{"formula": "wurtzite ZnO", "sg": "P63mc", "case": "Li on Zn's site, in its lowest form at each charge", "xc": "hybrid DFT (HSE06)", "remark": "unreliable, as a carrier is only weakly bound; not checked against measurements", "change in defect formation energy at -1.5% volumetric strain under hydrostatic deformation, charge state 0 [meV]": -56, "change in defect formation energy at +1.5% volumetric strain under hydrostatic deformation, charge state 0 [meV]": 47, "change in defect formation energy at -2% biaxial strain in the (001) plane for charge state 0 [meV]": -108, "change in defect formation energy at +2% biaxial strain in the (001) plane for charge state 0 [meV]": 76, "strain-induced shift in formation energy for the lowest-energy defect orientation, uniaxial stress along [100], -1% strain, q = 0 [meV]": -31, "strain-induced shift in formation energy for the lowest-energy defect orientation, uniaxial stress along [100], +1% strain, q = 0 [meV]": -4}
{"formula": "hexagonal lanthanum oxide", "case": "Fe_{La}, energetically preferred configuration in each charge state", "xc": "hybrid DFT (HSE06)", "remark": "the supercell may bias an open shell's anisotropy; not checked against measurements", "change in defect formation energy at -1.5% volumetric strain under hydrostatic deformation, charge state 0 [meV]": -32, "change in defect formation energy at +1.5% volumetric strain under hydrostatic deformation, charge state 0 [meV]": 13, "change in defect formation energy at -2% biaxial strain in the (001) plane for charge state 0 [meV]": -380, "change in defect formation energy at +2% biaxial strain in the (001) plane for charge state 0 [meV]": 250, "strain-induced shift in formation energy for the lowest-energy defect orientation, uniaxial stress along [100], -1% strain, q = 0 [meV]": -32, "strain-induced shift in formation energy for the lowest-energy defect orientation, uniaxial stress along [100], +1% strain, q = 0 [meV]": 22}
{"formula": "c-silicon", "case": "In_{Si}–Li_{i} center, energetically preferred configuration in each charge state", "xc": "hybrid DFT (HSE06)", "change in defect formation energy at -1.5% volumetric strain under hydrostatic deformation, charge state 0 [meV]": 155, "change in defect formation energy at +1.5% volumetric strain under hydrostatic deformation, charge state 0 [meV]": -152, "formation energy shift for q = 0 under -2% in-plane biaxial strain on (001), energetically preferred orientation [meV]": 260, "formation energy shift for q = 0 under +2% in-plane biaxial strain on (001), energetically preferred orientation [meV]": -255, "strain-induced shift in formation energy for the lowest-energy defect orientation, uniaxial stress along [110], -1% strain, q = 0 [meV]": 51, "strain-induced shift in formation energy for the lowest-energy defect orientation, uniaxial stress along [110], +1% strain, q = 0 [meV]": -69}
{"formula": "B20 cobalt monosilicide", "case": "W_{Co}", "xc": "DFT-PBEsol", "remark": "not checked against measurements", "hydrostatic strain-induced shift in formation energy at ΔV/V = -1.5% [meV]": 244, "hydrostatic strain-induced shift in formation energy at ΔV/V = +1.5% [meV]": -234, "strain-induced change in formation energy, (001) biaxial strain of -2% [meV]": 407, "strain-induced change in formation energy, (001) biaxial strain of +2% [meV]": -369, "ΔE^f (σ ∥ [100], ε = -1%) [meV]": 71, "ΔE^f (σ ∥ [100], ε = +1%) [meV]": -68}
{"formula": "wurtzite GaN", "sg": "P63mc", "case": "As on Ga's site, in its lowest form at each charge", "xc": "hybrid DFT (HSE06)", "remark": "not checked against measurements", "ΔE_form at ε_vol = -1.5% (hydrostatic), q = +2, EF at VBM [meV]": 3, "ΔE_form at ε_vol = +1.5% (hydrostatic), q = +2, EF at VBM [meV]": -4, "change in defect formation energy at -2% biaxial strain in the (001) plane for charge state +2, with the Fermi level at the VBM [meV]": 140, "change in defect formation energy at +2% biaxial strain in the (001) plane for charge state +2, with the Fermi level at the VBM [meV]": 142, "formation energy relative to the unstrained crystal at -1% strain under [100] uniaxial stress, charge +2, Fermi energy at the valence band edge [meV]": 97, "formation energy relative to the unstrained crystal at +1% strain under [100] uniaxial stress, charge +2, Fermi energy at the valence band edge [meV]": 50}
{"formula": "hafnon (hafnium silicate)", "case": "Sn_{Hf}, energetically preferred configuration in each charge state", "xc": "hybrid DFT (HSE06)", "remark": "not checked against measurements", "change in defect formation energy at -1.5% volumetric strain under hydrostatic deformation, charge state 0 [meV]": -32, "change in defect formation energy at +1.5% volumetric strain under hydrostatic deformation, charge state 0 [meV]": 28, "change in defect formation energy at -2% biaxial strain in the (001) plane for charge state 0 [meV]": -135, "change in defect formation energy at +2% biaxial strain in the (001) plane for charge state 0 [meV]": 89, "strain-induced shift in formation energy for the lowest-energy defect orientation, uniaxial stress along [100], -1% strain, q = 0 [meV]": -29, "strain-induced shift in formation energy for the lowest-energy defect orientation, uniaxial stress along [100], +1% strain, q = 0 [meV]": 25}
{"formula": "monoclinic gallium oxide", "case": "Au_{Ga}, energetically preferred configuration in each charge state", "xc": "hybrid DFT (HSE06)", "remark": "not checked against measurements", "change in defect formation energy at -1.5% volumetric strain under hydrostatic deformation, charge state 0 [meV]": 146, "change in defect formation energy at +1.5% volumetric strain under hydrostatic deformation, charge state 0 [meV]": -142, "change in defect formation energy at -2% biaxial strain in the (001) plane for charge state 0 [meV]": 284, "change in defect formation energy at +2% biaxial strain in the (001) plane for charge state 0 [meV]": -304, "strain-induced shift in formation energy for charge state q = 0, uniaxial stress along [100], ε = -1% [meV]": -16, "strain-induced shift in formation energy for charge state q = 0, uniaxial stress along [100], ε = +1% [meV]": 16}
{"formula": "wurtzite AlN", "sg": "P63mc", "case": "Ge on Al's site next to a vacancy of N, in its lowest form at each charge", "xc": "hybrid DFT (HSE06)", "remark": "not checked against measurements", "ΔE_form at ε_vol = -1.5% (hydrostatic), q = +1, EF at VBM [meV]": 14, "ΔE_form at ε_vol = +1.5% (hydrostatic), q = +1, EF at VBM [meV]": -23, "change in defect formation energy at -2% biaxial strain in the (001) plane for charge state +1, with the Fermi level at the VBM [meV]": -174, "change in defect formation energy at +2% biaxial strain in the (001) plane for charge state +1, with the Fermi level at the VBM [meV]": 76, "formation enthalpy change of the defect in charge state +1 with uniaxial loading along [100] to -1% strain, preferred orientation, Fermi energy at the valence-band edge [meV]": -73, "formation enthalpy change of the defect in charge state +1 with uniaxial loading along [100] to +1% strain, preferred orientation, Fermi energy at the valence-band edge [meV]": -6}
{"formula": "hafnium oxide (HfO2)", "sg": "Pca21, #29", "case": "O_{i}, energetically preferred configuration in each charge state", "xc": "hybrid DFT (HSE06)", "remark": "not checked against measurements", "ΔE_form at ε_vol = -1.5% (hydrostatic), q = -2, EF at VBM [meV]": 158, "ΔE_form at ε_vol = +1.5% (hydrostatic), q = -2, EF at VBM [meV]": -159, "change in defect formation energy at -2% biaxial strain in the (001) plane for charge state -2, with the Fermi level at the VBM [meV]": -67, "change in defect formation energy at +2% biaxial strain in the (001) plane for charge state -2, with the Fermi level at the VBM [meV]": -113, "formation energy relative to the unstrained crystal at -1% strain under [100] uniaxial stress, charge -2, Fermi energy at the valence band edge [meV]": -34, "formation energy relative to the unstrained crystal at +1% strain under [100] uniaxial stress, charge -2, Fermi energy at the valence band edge [meV]": 17}
{"formula": "alpha-quartz GeO2", "sg": "P3121", "case": "vacancy of Ge, in its lowest form at each charge", "xc": "hybrid DFT (HSE06)", "remark": "depends on the cell's size; not checked against measurements", "change in defect formation energy at -1.5% volumetric strain under hydrostatic deformation, charge state 0 [meV]": -26, "change in defect formation energy at +1.5% volumetric strain under hydrostatic deformation, charge state 0 [meV]": 25, "change in defect formation energy at -2% biaxial strain in the (001) plane for charge state 0 [meV]": 184, "change in defect formation energy at +2% biaxial strain in the (001) plane for charge state 0 [meV]": -208, "strain-induced shift in formation energy for the lowest-energy defect orientation, uniaxial stress along [100], -1% strain, q = 0 [meV]": -23, "strain-induced shift in formation energy for the lowest-energy defect orientation, uniaxial stress along [100], +1% strain, q = 0 [meV]": -84}
{"formula": "alpha-alumina", "sg": "R-3c, #167", "case": "Si_{Al}–v_{Al} center, energetically preferred configuration in each charge state", "xc": "hybrid DFT (HSE06)", "remark": "the supercell may bias an open shell's anisotropy; not checked against measurements", "ΔE_form at ε_vol = -1.5% (hydrostatic), q = -1, EF at VBM [meV]": -10, "ΔE_form at ε_vol = +1.5% (hydrostatic), q = -1, EF at VBM [meV]": -6, "change in defect formation energy at -2% biaxial strain in the (001) plane for charge state -1, with the Fermi level at the VBM [meV]": -322, "change in defect formation energy at +2% biaxial strain in the (001) plane for charge state -1, with the Fermi level at the VBM [meV]": -24, "formation enthalpy change of the defect in charge state -1 with uniaxial loading along [100] to -1% strain, preferred orientation, Fermi energy at the valence-band edge [meV]": -63, "formation enthalpy change of the defect in charge state -1 with uniaxial loading along [100] to +1% strain, preferred orientation, Fermi energy at the valence-band edge [meV]": -11}
{"formula": "ordered Hf0.5Zr0.5O2", "sg": "Pc, #7", "case": "La_{Hf}–H_{i} center, ordered alloy, ground-state structure in each charge state", "xc": "hybrid DFT (HSE06)", "remark": "not checked against measurements", "ΔE_form at ε_vol = -1.5% (hydrostatic), q = -2, EF at VBM [meV]": 337, "ΔE_form at ε_vol = +1.5% (hydrostatic), q = -2, EF at VBM [meV]": -314, "change in defect formation energy at -2% biaxial strain in the (001) plane for charge state -2, with the Fermi level at the VBM [meV]": 406, "change in defect formation energy at +2% biaxial strain in the (001) plane for charge state -2, with the Fermi level at the VBM [meV]": -383, "formation energy relative to the unstrained crystal at -1% strain under [100] uniaxial stress, charge -2, Fermi energy at the valence band edge [meV]": 30, "formation energy relative to the unstrained crystal at +1% strain under [100] uniaxial stress, charge -2, Fermi energy at the valence band edge [meV]": -32}
{"formula": "β-Si3N4", "sg": "P63/m", "case": "P on Si's site next to P on Si's site, in its lowest form at each charge", "xc": "hybrid DFT (HSE06)", "remark": "the pair may not be bound; not checked against measurements", "ΔE_form at ε_vol = -1.5% (hydrostatic), q = +2, EF at VBM [meV]": -140, "ΔE_form at ε_vol = +1.5% (hydrostatic), q = +2, EF at VBM [meV]": 135, "change in defect formation energy at -2% biaxial strain in the (001) plane for charge state +2, with the Fermi level at the VBM [meV]": -223, "change in defect formation energy at +2% biaxial strain in the (001) plane for charge state +2, with the Fermi level at the VBM [meV]": 209, "formation enthalpy change of the defect in charge state +2 with uniaxial loading along [100] to -1% strain, preferred orientation, Fermi energy at the valence-band edge [meV]": -36, "formation enthalpy change of the defect in charge state +2 with uniaxial loading along [100] to +1% strain, preferred orientation, Fermi energy at the valence-band edge [meV]": 25}
{"formula": "4H-SiC", "sg": "P63mc", "case": "As on Si's site next to F on C's site, in its lowest form at each charge", "xc": "hybrid DFT (HSE06)", "remark": "not checked against measurements", "change in defect formation energy at -1.5% volumetric strain under hydrostatic deformation, charge state 0 [meV]": 190, "change in defect formation energy at +1.5% volumetric strain under hydrostatic deformation, charge state 0 [meV]": -192, "strain-induced shift in formation energy for the lowest-energy defect orientation, uniaxial stress along [100], -1% strain, q = 0 [meV]": -137, "strain-induced shift in formation energy for the lowest-energy defect orientation, uniaxial stress along [100], +1% strain, q = 0 [meV]": -105}
{"formula": "rhombohedral lanthanum aluminate", "sg": "R-3c, #167", "case": "v_{La}–v_{O} center, energetically preferred configuration in each charge state", "xc": "hybrid DFT (HSE06)", "remark": "rough, as the host's stress is far from linear; the supercell may bias an open shell's anisotropy; not checked against measurements", "change in defect formation energy at -1.5% volumetric strain under hydrostatic deformation, charge state 0 [meV]": -19, "change in defect formation energy at +2% biaxial strain in the (001) plane for charge state 0 [meV]": -3}
{"formula": "zinc-blende AlAs", "sg": "F-43m", "case": "C on As's site next to a vacancy of As, in its lowest form at each charge", "xc": "hybrid DFT (HSE06)", "remark": "the pair may not be bound; not checked against measurements", "ΔE_form at ε_vol = -1.5% (hydrostatic), q = -2, EF at VBM [meV]": -374, "ΔE_form at ε_vol = +1.5% (hydrostatic), q = -2, EF at VBM [meV]": 344, "formation energy relative to the unstrained crystal at -2% biaxial strain in the (001) plane, most stable orientation, defect charge -2, Fermi energy at the valence band edge [meV]": -1082, "formation energy relative to the unstrained crystal at +2% biaxial strain in the (001) plane, most stable orientation, defect charge -2, Fermi energy at the valence band edge [meV]": 20, "formation enthalpy change of the defect in charge state -2 with uniaxial loading along [110] to -1% strain, preferred orientation, Fermi energy at the valence-band edge [meV]": -346, "formation enthalpy change of the defect in charge state -2 with uniaxial loading along [110] to +1% strain, preferred orientation, Fermi energy at the valence-band edge [meV]": -3}
{"formula": "C54 TiSi2", "sg": "Fddd", "case": "P on Si's site", "xc": "DFT-PBEsol", "remark": "not checked against measurements", "hydrostatic strain-induced shift in formation energy at ΔV/V = -1.5% [meV]": -27, "hydrostatic strain-induced shift in formation energy at ΔV/V = +1.5% [meV]": 25, "strain-induced change in formation energy, (001) biaxial strain of -2% [meV]": -51, "strain-induced change in formation energy, (001) biaxial strain of +2% [meV]": 30, "ΔE^f (σ ∥ [100], ε = -1%) [meV]": -9, "ΔE^f (σ ∥ [100], ε = +1%) [meV]": 8}
{"formula": "IGZO (InGaZnO4)", "sg": "P2/m, #10", "case": "Li_{Zn}–Li_{Zn} center, cation-ordered structure, lowest-energy configuration for each charge state", "xc": "hybrid DFT (HSE06)", "remark": "the supercell may bias an open shell's anisotropy; not checked against measurements", "ΔE_form at ε_vol = -1.5% (hydrostatic), q = -1, EF at VBM [meV]": -74, "ΔE_form at ε_vol = +1.5% (hydrostatic), q = -1, EF at VBM [meV]": 53, "change in defect formation energy at -2% biaxial strain in the (001) plane for charge state -1, with the Fermi level at the VBM [meV]": 32, "change in defect formation energy at +2% biaxial strain in the (001) plane for charge state -1, with the Fermi level at the VBM [meV]": -52, "formation energy relative to the unstrained crystal at -1% strain under [100] uniaxial stress, charge -1, Fermi energy at the valence band edge [meV]": 9, "formation energy relative to the unstrained crystal at +1% strain under [100] uniaxial stress, charge -1, Fermi energy at the valence band edge [meV]": -12}
{"formula": "zircon-type ZrSiO4", "case": "v_{Si}–H_{i} center, energetically preferred configuration in each charge state", "xc": "hybrid DFT (HSE06)", "remark": "not checked against measurements", "ΔE_form at ε_vol = -1.5% (hydrostatic), q = -3, EF at VBM [meV]": 195, "ΔE_form at ε_vol = +1.5% (hydrostatic), q = -3, EF at VBM [meV]": -224, "change in defect formation energy at -2% biaxial strain in the (001) plane for charge state -3, with the Fermi level at the VBM [meV]": 203, "change in defect formation energy at +2% biaxial strain in the (001) plane for charge state -3, with the Fermi level at the VBM [meV]": -310, "formation enthalpy change of the defect in charge state -3 with uniaxial loading along [100] to -1% strain, preferred orientation, Fermi energy at the valence-band edge [meV]": 40, "formation enthalpy change of the defect in charge state -3 with uniaxial loading along [100] to +1% strain, preferred orientation, Fermi energy at the valence-band edge [meV]": -77}
{"formula": "fluorite-type cobalt disilicide", "case": "Zn_{Co}", "xc": "DFT-PBEsol", "remark": "not checked against measurements", "hydrostatic strain-induced shift in formation energy at ΔV/V = -1.5% [meV]": 128, "hydrostatic strain-induced shift in formation energy at ΔV/V = +1.5% [meV]": -128, "strain-induced change in formation energy, (001) biaxial strain of -2% [meV]": 140, "strain-induced change in formation energy, (001) biaxial strain of +2% [meV]": -138, "ΔE^f (σ ∥ [100], ε = -1%) [meV]": 21, "ΔE^f (σ ∥ [100], ε = +1%) [meV]": -20}
{"formula": "hcp ruthenium", "case": "Sc_{Ru}", "xc": "DFT-PBEsol", "remark": "this method missed its lab check", "hydrostatic strain-induced shift in formation energy at ΔV/V = -1.5% [meV]": 144, "hydrostatic strain-induced shift in formation energy at ΔV/V = +1.5% [meV]": -148, "strain-induced change in formation energy, (001) biaxial strain of -2% [meV]": 190, "strain-induced change in formation energy, (001) biaxial strain of +2% [meV]": -208, "ΔE^f (σ ∥ [100], ε = -1%) [meV]": 33, "ΔE^f (σ ∥ [100], ε = +1%) [meV]": -38}
{"formula": "face-centered cubic rhodium", "case": "Li_{Rh}", "xc": "DFT-PBEsol", "remark": "this method missed its lab check", "hydrostatic strain-induced shift in formation energy at ΔV/V = -1.5% [meV]": -57, "hydrostatic strain-induced shift in formation energy at ΔV/V = +1.5% [meV]": 45, "strain-induced change in formation energy, (111) biaxial strain of -2% [meV]": -150, "strain-induced change in formation energy, (111) biaxial strain of +2% [meV]": 55, "ΔE^f (σ ∥ [100], ε = -1%) [meV]": -18, "ΔE^f (σ ∥ [100], ε = +1%) [meV]": 9}
{"formula": "zinc-blende GaP", "sg": "F-43m", "case": "Li on Ga's site, in its lowest form at each charge", "xc": "hybrid DFT (HSE06)", "remark": "not checked against measurements", "ΔE_form at ε_vol = -1.5% (hydrostatic), q = -1, EF at VBM [meV]": 8, "ΔE_form at ε_vol = +1.5% (hydrostatic), q = -1, EF at VBM [meV]": -16, "formation energy relative to the unstrained crystal at -2% biaxial strain in the (001) plane, most stable orientation, defect charge -1, Fermi energy at the valence band edge [meV]": -131, "formation energy relative to the unstrained crystal at +2% biaxial strain in the (001) plane, most stable orientation, defect charge -1, Fermi energy at the valence band edge [meV]": -197, "formation enthalpy change of the defect in charge state -1 with uniaxial loading along [110] to -1% strain, preferred orientation, Fermi energy at the valence-band edge [meV]": -86, "formation enthalpy change of the defect in charge state -1 with uniaxial loading along [110] to +1% strain, preferred orientation, Fermi energy at the valence-band edge [meV]": -60}
{"formula": "zincblende gallium arsenide", "sg": "F-43m, #216", "case": "v_{As}–v_{Ga} center, energetically preferred configuration in each charge state", "xc": "hybrid DFT (HSE06)", "change in defect formation energy at -1.5% volumetric strain under hydrostatic deformation, charge state 0 [meV]": -5, "change in defect formation energy at +1.5% volumetric strain under hydrostatic deformation, charge state 0 [meV]": -15, "formation energy shift for q = 0 under -2% in-plane biaxial strain on (001), energetically preferred orientation [meV]": -70, "formation energy shift for q = 0 under +2% in-plane biaxial strain on (001), energetically preferred orientation [meV]": -77, "strain-induced shift in formation energy for the lowest-energy defect orientation, uniaxial stress along [110], -1% strain, q = 0 [meV]": -20, "strain-induced shift in formation energy for the lowest-energy defect orientation, uniaxial stress along [110], +1% strain, q = 0 [meV]": -26}
{"formula": "fcc nickel", "case": "P_{Ni}", "xc": "RPBE", "remark": "this method missed its lab check", "hydrostatic strain-induced shift in formation energy at ΔV/V = -1.5% [meV]": -21, "hydrostatic strain-induced shift in formation energy at ΔV/V = +1.5% [meV]": 20, "strain-induced change in formation energy, (111) biaxial strain of -2% [meV]": -55, "strain-induced change in formation energy, (111) biaxial strain of +2% [meV]": 22, "ΔE^f (σ ∥ [100], ε = -1%) [meV]": -6, "ΔE^f (σ ∥ [100], ε = +1%) [meV]": 1}
{"formula": "bixbyite indium oxide", "case": "Re_{In}, energetically preferred configuration in each charge state", "xc": "hybrid DFT (HSE06)", "remark": "the supercell may bias an open shell's anisotropy; not checked against measurements", "ΔE_form at ε_vol = -1.5% (hydrostatic), q = +1, EF at VBM [meV]": -66, "ΔE_form at ε_vol = +1.5% (hydrostatic), q = +1, EF at VBM [meV]": 65, "formation energy relative to the unstrained crystal at -2% biaxial strain in the (001) plane, most stable orientation, defect charge +1, Fermi energy at the valence band edge [meV]": -54, "formation energy relative to the unstrained crystal at +2% biaxial strain in the (001) plane, most stable orientation, defect charge +1, Fermi energy at the valence band edge [meV]": 120, "formation enthalpy change of the defect in charge state +1 with uniaxial loading along [110] to -1% strain, preferred orientation, Fermi energy at the valence-band edge [meV]": -10, "formation enthalpy change of the defect in charge state +1 with uniaxial loading along [110] to +1% strain, preferred orientation, Fermi energy at the valence-band edge [meV]": 16}
{"formula": "zincblende Si0.5Ge0.5", "case": "vanadium interstitial defect, ordered alloy, ground-state structure in each charge state", "xc": "hybrid DFT (HSE06)", "remark": "the spin is unsure; not checked against measurements", "ΔE_form at ε_vol = -1.5% (hydrostatic), q = +1, EF at VBM [meV]": 80, "ΔE_form at ε_vol = +1.5% (hydrostatic), q = +1, EF at VBM [meV]": -76, "formation energy relative to the unstrained crystal at -2% biaxial strain in the (001) plane, most stable orientation, defect charge +1, Fermi energy at the valence band edge [meV]": 204, "formation energy relative to the unstrained crystal at +2% biaxial strain in the (001) plane, most stable orientation, defect charge +1, Fermi energy at the valence band edge [meV]": 17, "formation enthalpy change of the defect in charge state +1 with uniaxial loading along [110] to -1% strain, preferred orientation, Fermi energy at the valence-band edge [meV]": 98, "formation enthalpy change of the defect in charge state +1 with uniaxial loading along [110] to +1% strain, preferred orientation, Fermi energy at the valence-band edge [meV]": 2}
{"formula": "alpha-quartz silica", "case": "F_{O}–F_{O} center, energetically preferred configuration in each charge state", "xc": "hybrid DFT (HSE06)", "remark": "the pair may not be bound; not checked against measurements", "ΔE_form at ε_vol = -1.5% (hydrostatic), q = -2, EF at VBM [meV]": -21, "ΔE_form at ε_vol = +1.5% (hydrostatic), q = -2, EF at VBM [meV]": 29, "change in defect formation energy at -2% biaxial strain in the (001) plane for charge state -2, with the Fermi level at the VBM [meV]": -50, "change in defect formation energy at +2% biaxial strain in the (001) plane for charge state -2, with the Fermi level at the VBM [meV]": 117, "formation enthalpy change of the defect in charge state -2 with uniaxial loading along [100] to -1% strain, preferred orientation, Fermi energy at the valence-band edge [meV]": -76, "formation enthalpy change of the defect in charge state -2 with uniaxial loading along [100] to +1% strain, preferred orientation, Fermi energy at the valence-band edge [meV]": -54}
{"formula": "m-zirconia", "case": "Al_{Zr}–v_{O} center, energetically preferred configuration in each charge state", "xc": "hybrid DFT (HSE06)", "remark": "the supercell may bias an open shell's anisotropy; a doubtful electronic state; not checked against measurements", "change in defect formation energy at -1.5% volumetric strain under hydrostatic deformation, charge state 0 [meV]": -62, "change in defect formation energy at +1.5% volumetric strain under hydrostatic deformation, charge state 0 [meV]": 58, "change in defect formation energy at -2% biaxial strain in the (001) plane for charge state 0 [meV]": -270, "change in defect formation energy at +2% biaxial strain in the (001) plane for charge state 0 [meV]": 154, "strain-induced shift in formation energy for charge state q = 0, uniaxial stress along [100], ε = -1% [meV]": -12, "strain-induced shift in formation energy for charge state q = 0, uniaxial stress along [100], ε = +1% [meV]": 13}
{"formula": "nickel disilicide (NiSi2)", "sg": "Fm-3m, #225", "case": "Mn_{Ni}", "xc": "DFT-PBEsol", "remark": "not checked against measurements", "hydrostatic strain-induced shift in formation energy at ΔV/V = -1.5% [meV]": -73, "hydrostatic strain-induced shift in formation energy at ΔV/V = +1.5% [meV]": 71, "strain-induced change in formation energy, (001) biaxial strain of -2% [meV]": -13, "strain-induced change in formation energy, (001) biaxial strain of +2% [meV]": 90, "ΔE^f (σ ∥ [100], ε = -1%) [meV]": -3, "ΔE^f (σ ∥ [100], ε = +1%) [meV]": 13}
{"formula": "body-centered cubic niobium", "case": "Al_{Nb}", "xc": "DFT-PBEsol", "remark": "this method makes the host too soft in shear; this method missed its lab check", "hydrostatic strain-induced shift in formation energy at ΔV/V = -1.5% [meV]": -39, "hydrostatic strain-induced shift in formation energy at ΔV/V = +1.5% [meV]": 35, "strain-induced change in formation energy, (110) biaxial strain of -2% [meV]": -30, "strain-induced change in formation energy, (110) biaxial strain of +2% [meV]": 34, "ΔE^f (σ ∥ [100], ε = -1%) [meV]": -11, "ΔE^f (σ ∥ [100], ε = +1%) [meV]": 5}
{"formula": "diamond-cubic germanium", "case": "As_{Ge}–P_{Ge} center, energetically preferred configuration in each charge state", "xc": "hybrid DFT (HSE06)", "remark": "the pair may not be bound", "ΔE_form at ε_vol = -1.5% (hydrostatic), q = +1, EF at VBM [meV]": 9, "ΔE_form at ε_vol = +1.5% (hydrostatic), q = +1, EF at VBM [meV]": -10, "formation energy relative to the unstrained crystal at -2% biaxial strain in the (001) plane, most stable orientation, defect charge +1, Fermi energy at the valence band edge [meV]": 92, "formation energy relative to the unstrained crystal at +2% biaxial strain in the (001) plane, most stable orientation, defect charge +1, Fermi energy at the valence band edge [meV]": 141, "formation enthalpy change of the defect in charge state +1 with uniaxial loading along [110] to -1% strain, preferred orientation, Fermi energy at the valence-band edge [meV]": 38, "formation enthalpy change of the defect in charge state +1 with uniaxial loading along [110] to +1% strain, preferred orientation, Fermi energy at the valence-band edge [meV]": 2}